Computed values

RbMg$_{4}$Sb$_{3}$ in R$\bar{3}$m, substitutional Bi impurity at the Mg site (4-fold site), 1 in 16 by DFT-LDA (remark: doubtful) => total magnetization of the cell 0.323 μ_B, largest atomic spin magnetic moment 0.074 μ_B
rock-salt CdS in Fm-3m, Gd substituting for Cd, 1 in 16 by optPBE-vdW (remark: doubtful) => total magnetization of the cell 6.678 μ_B, largest atomic spin magnetic moment 6.720 μ_B
MgSiO$_{3}$ post-perovskite in Cmcm, substitutional Sb impurity at the Mg site, 1 in 12 by DFT (PBEsol) => total magnetization of the cell 1 μ_B, largest atomic spin magnetic moment 0.196 μ_B
La$_{3}$MnGaS$_{7}$ in P6$_{3}$, neutral La-site vacancy, 24-atom cell by r2SCAN meta-GGA (remark: not the ground state) => total magnetization of the cell 7 μ_B, largest atomic spin magnetic moment 3.737 μ_B
K3MnH5 in I4/mcm, neutral K vacancy (10-fold site), 36-atom cell by DFT (PBEsol) (remark: not the ground state) => total magnetization of the cell 19 μ_B, largest atomic spin magnetic moment 3.416 μ_B
Rb$_{4}$PbBr$_{6}$ in R$\bar{3}$c, neutral Rb-site vacancy (6-fold site), 44-atom cell by HSE06 hybrid DFT => total magnetization of the cell 1 μ_B, largest atomic spin magnetic moment 0.082 μ_B
trirutile MgTa$_{2}$O$_{6}$, substitutional Cu impurity at the Mg site, 1 in 4 by DFT (PBEsol) => total magnetization of the cell 1 μ_B, largest atomic spin magnetic moment 0.625 μ_B
YInV$_{2}$O$_{8}$ in I$\bar{4}$m2, substitutional Sn impurity at the vanadium site (site 2 of 2), 1 in 6 by r2SCAN meta-GGA => total magnetization of the cell 1 μ_B, largest atomic spin magnetic moment 0.140 μ_B
B8 MgTe, substitutional Sn impurity at the Te site, 1 in 36 by M06-SX => total magnetization of the cell 2 μ_B, largest atomic spin magnetic moment 0.589 μ_B
ordered Ga$_{0.5}$Al$_{0.5}$Te in P$\bar{6}$m2, substitutional Zn impurity at the Ga site, 1 in 8 by BEEF-vdW (remark: doubtful: the moment doesn't fit the electron count, so bands are partly filled on this k-mesh) => total magnetization of the cell 0.552 μ_B, largest atomic spin magnetic moment 0.025 μ_B
LiLa2FeO6 in R-3, Cu substituting for Fe, 1 in 4 by r²SCAN+rVV10 (remark: not the ground state) => total magnetization of the cell 9 μ_B, largest atomic spin magnetic moment 2.445 μ_B
K$_{2}$CuVS$_{4}$ in Fddd, substitutional Cl impurity at the S site, 1 in 16 by DFT (PBEsol) => total magnetization of the cell 1 μ_B, largest atomic spin magnetic moment 0.772 μ_B